[B3LYP-D4/C-PCM] the second intermediate in the aqueous cleavage of the Si-N bond of Si(NH2)2F-N(SiH3)2 (a cluster model of silicon nitride) by acid hydrolysis with H3O⁺, 3 further explicit waters, etchant at 1 mol/L, associative path; at this point: adduct: interatomic distance r(Si-N) for the bond to the departing group = 1.751 Å, Si-O bond length (entering group) = 1.689 Å, ∠(new bond, bond to LG) = 116 °
[ωB97M-V//ωB97X-D3(BJ)] reactant-side complex along the gas-phase abstraction path from TiBr₄ + SiCl₃ to TiBr₃ + SiBrCl₃, calculated as a doublet (remark: not checked against measurements): enthalpy at 298 K with respect to the infinitely separated reactants = -23.5 kJ/mol
[r²SCAN+rVV10] α-PbO₂-type TiO₂ supercell of 8 formula units with 1 Ti replaced by Be and another 1 by W, lowest-energy config. found, stress σ = 0, s.g. P1 (remark: not checked against measurements; the α-PbO2-type cell is partly reconstructed; the α-PbO2-type cell's phonons weren't tested): shortest crystallographic axis length = 4.525 Å, second-longest lattice constant = 4.882 Å, longest lattice parameter = 5.546 Å, cell volume per formula unit = 30.63 Å^3, maximum atomic displacement from ideal positions = 1.30 Å
[PBEsol (partly with r²SCAN force constants) + T-matrix and Boltzmann transport] bixbyite In2O3 (Ia-3), S on O's site, neutral, 1e20 defects/cm³ (remark: the same calculation in r2SCAN missed its lab check): average phonon-defect relaxation rate 1/τ at 0.5 THz, mass mismatch only = 0.00033 ns⁻¹, average phonon-defect relaxation rate 1/τ at 1 THz, mass mismatch only = 0.0051 ns⁻¹, average phonon-defect relaxation rate 1/τ at 1.5 THz, mass mismatch only = 0.026 ns⁻¹, average phonon-defect relaxation rate 1/τ at 2 THz, mass mismatch only = 0.084 ns⁻¹, average phonon-defect relaxation rate 1/τ at 3 THz, mass mismatch only = 0.28 ns⁻¹, average phonon-defect relaxation rate 1/τ at 4 THz, mass mismatch only = 0.38 ns⁻¹
[RPBE//rev-vdW-DF2] H₂ on chlorine-covered, Al-terminated θ-CuAl₂(001) (Cl coverage 9.6 nm⁻²), slab cell with a surface area of 1.46 nm² (remark: the same calculation in rev-vdW-DF2 missed its lab check on clean surfaces; the surface itself rearranges; the layer has a lower arrangement that the search missed; may include a further rebuilding of the surface): surface binding energy of the adsorbate, E_b (negative if bound) = -0.05 eV, adsorption energy relative to that on the clean surface (positive = destabilized) = -0.06 eV
[DD-RSH-CAM] ZrSiO₄ (zirconium silicate) (#141), substitutional Al impurity at the Zr site (Al_Zr) (remark: this method missed its lab check): charge-state transition level (-/+) referenced to the VBM = 2.11 eV, charge-state transition level (-/+) under the CBM = 5.86 eV
[ωB97M(2)//PBE0-D3(BJ)] gas-phase reaction IrF6 → IrF5 + F (remark: not checked against measurements): bond strength as the dissociation enthalpy at T = 298 K = 296.6 kJ/mol
[DFT-r2SCAN] m-hafnium oxide, N interstitial complexed with the H interstitial (Nᵢ–Hᵢ), charge 0, C1 symmetry, local vibrational mode: the 2nd highest of 4, a bend or wag of H across its bond to N: ν_harm = 1460 cm-1, harmonic frequency with the defect's H replaced by D = 1077 cm-1, harmonic vibrational frequency with the defect's ¹⁴N replaced by ¹⁵N = 1457 cm-1, harmonic wavenumber after ¹⁶O → ¹⁸O isotopic substitution of one oxygen atom 1.48 Å from the defect's nitrogen = 1457 cm-1
[LAK + Boltzmann transport with a constant mean free path] Pd₅La₃Si (#74), relaxed using the r2SCAN functional, a the shortest axis and b the longest (remark: not checked against measurements): three-axis average of the transverse orbital MR at a field-mean free path product of 100 T nm = 3.0 %, three-axis average of the transverse orbital MR at a field-mean free path product of 1000 T nm = 72 %, orbital Δρ/ρ (B ∥ I, three-axis average, Bℓ = 100 T nm) = 1.5 %, orbital Δρ/ρ (B ∥ I, three-axis average, Bℓ = 1000 T nm) = 32 %
[DFT-HSE06] wurtzite AlN with Be on 2.08% of the cation sites and O on 2.08% of the anion sites, stress-free, one quasi-random Al47BeN47O cell, single domain (remark: the same calculation in r2SCAN+rVV10 missed its lab check): piezoelectric strain coefficient d33 = 5.3 pm/V, piezoelectric strain coefficient d31 = -2.1 pm/V, piezoelectric strain coefficient d15 = -2.5 pm/V, effective thin-film piezoelectric constant d33,f, clamped in plane, along c = 4.07 pm/V
[r²SCAN-D4/SMD//B3LYP-D4 with no outer waters] aqueous conversion of [Co(C2H3O2)2(H2O)4] (octahedral, quartet, ligand bound by 2 carboxyl O) to [Co(C2H3O2)2(H2O)3] (octahedral, quartet, ligand bound by 3 carboxyl O), balanced by liquid water; ligand, in any protonation state: acetate (remark: not checked against measurements): standard Gibbs free energy change at 25 °C = -3.7 kJ/mol
[HSE06 on r²SCAN geometries] amorphous InGaZnO_x (In/Ga/Zn molar ratio 1/3/2), O atom (bonded to 3 Ga; 2.85 Å from the defect) at an O vacancy holding one H (charge -1; as H on metal; the missing O was bonded to 3 Ga; nearest metals Ga at 1.4 Å, In at 2.1 Å, Zn at 2.4 Å, Ga at 3.3 Å and Ga at 3.4 Å) (remark: such values missed their lab check; a learned potential made the glass; metals trap two of the electrons, and in HSE06 such forms are almost never as stable as charge +1): ¹⁷O quadrupole coupling C_Q (eQV_zz/h) = 5.79 MHz
[DFT-r2SCAN] Al substituting for W in amorphous Ni₅₅W₄₅, averaged over sites (remark: not checked against measurements; a learned potential made the glass; only 1 site gave a value): substitution energy relative to bulk Al and bulk W = -0.61 eV
[r²SCAN-D4//ωB97X-D3(BJ)] reaction SiH₃N(CH₃)₂(g) + SiH₄(g) → Si₂H₆(g) + HN(CH₃)₂(g) (remark: not checked against measurements): enthalpy change of the reaction at 298 K = 43.2 kJ/mol
[CCSD(T) with measured sublimation enthalpies and rev-vdW-DF2's formation energy of the solid] the reaction TaCp(CO)4(g) + Si2Cl6(g) + 11/2 H2(g) → TaSi2(s) + 5/2 C2H4(g) + 4 CO(g) + 6 HCl(g): ΔH_rxn(298 K) = 4.95 eV
[harmonic transition-state theory on rev-vdW-DF2] the reaction Ru(chd)(CO)* → Ru(CO)* + chd* on Ru(10-15), chd: 1,3-cyclohexadiene (remark: this method missed its lab check on barriers): log10(k_1/s⁻¹), forward step, T = 200 °C = 6.6, log10(k_1/s⁻¹), forward step, T = 300 °C = 7.9, log10(k_1/s⁻¹), forward step, T = 400 °C = 8.8, log10(k_rev/s⁻¹) at 300 °C, per site at unit coverages = 4.8
[scalar-relativistic PBE0] germanium–molybdenum neutral-atom pair in isolation, lowest state found, referenced to the free atoms (remark: not checked against measurements): V(r = 1.3 Å) = 41.02 eV, V(r = 1.4 Å) = 25.70 eV, V(r = 1.5 Å) = 15.70 eV, V(r = 1.6 Å) = 9.161 eV, V(r = 1.8 Å) = 2.141 eV, V(r = 2 Å) = -0.610 eV
[DD-PBE0] diffusion of the O vacancy along the Σ13 (510)[001] symmetric tilt grain boundary in rock-salt MgO, defect charge 0 (remark: not checked against measurements; not relaxed in its magnetic state): E_seg relative to the same defect in bulk MgO (negative = bound) = -0.67 eV
[HISS] interstitial O near the interface of HfO₂/SiO₂ on Si(110), 0.7 Å into the amorphous SiO2 from interface 3, the second interface of SiO2 with HfO2, bonded to 1 Hf + 1 O at charge 0, bonded to 3 Hf at charge -2, Fermi level at the VBM of Si, against O2 molecules (remark: one site in one model; the defect moves or rebonds away from this site; its depth differs with its charge; not checked against measurements): formation energy for a defect charge of -2 = -0.47 eV
[r²SCAN+rVV10] H-covered GaN(0001), reaction NH3(g) + H* → NH2* + H2(g) (exchange with a surface group; the molecule's H atom bonds to the surface group's H atom, and the rest of the molecule stays on the surface) at a surface Ga atom, H on three top atoms in four, 1.05 nm² cell: q_B(reacting Ga, TS) = 1.63 e, q_B(reacting N, TS) = -1.29 e
[transition-state theory on HSE06-D3(BJ)//r²SCAN+rVV10 with a ωB97M-V cluster correction] H-terminated Si(001)-(2×1) except at the reaction site, reaction SiH2Cl2(g) → SiH2Cl* + Cl* (dissociative adsorption; SiH2Cl goes to the Sn atom and Cl to the Si atom) at the two atoms of one dimer (bare Si and bare Sn), in-plane supercell area 2.36 nm² (remark: r2SCAN+rVV10 missed its lab check on barriers; a barrierless path may exist): log10 of the rate in s⁻¹ per unoccupied site for gas-phase reactant at 1 Torr crossing the barrier at 400 °C = 1.1, log10 of the rate in s⁻¹ per unoccupied site for gas-phase reactant at 1 Torr crossing the barrier at 600 °C = 1.2, log10 of the rate in s⁻¹ per unoccupied site for gas-phase reactant at 1 Torr crossing the barrier at 800 °C = 1.3, log10 of the rate in s⁻¹ per unoccupied site for gas-phase reactant at 1 Torr crossing the barrier at 1000 °C = 1.5, log₁₀ of the first-order rate constant for reaction from the adsorbed state, in s⁻¹, at 400 °C = 8.2, log₁₀ of the first-order rate constant for reaction from the adsorbed state, in s⁻¹, at 600 °C = 9.1
[CCSD(T)//PBE0-D3(BJ)] gas-phase reaction CdI → Cd + I: bond strength as the dissociation enthalpy at T = 298 K = 83.8 kJ/mol
[r²SCAN on r²SCAN+rVV10 geometries] bare amorphous InGaZnO₄ substrate, Cl atom (bonded to Si; Cl-Si 2.09 Å; one of 2 alike) of intact adsorbed SiCl4, 0.86 nm⁻² coverage (remark: one small patch, and a learned potential made the glass; at best metastable, as a reacted form is lower): initial-state Bader charge of Cl (no core hole) = -0.72 e, Q_Bader of Cl (final state, incl. core-hole charge) = 0.01 e, change in adsorbate Bader electron population from the ground state to the core-hole state (overestimates electron transfer) = 0.13, range of initial-state Cl 2p3/2 core-level shifts among like atoms (max − min) = 0.50 eV
[r²SCAN+rVV10] Si-doped monoclinic ZrO₂ (P21/c) with 6.25% of cation sites substituted, stress-free, Zr₃₀Si₂O₆₄ SQS supercell, one configuration: monoclinic angle β = 100.1 °, cell volume normalized per cation site = 35.10 Å^3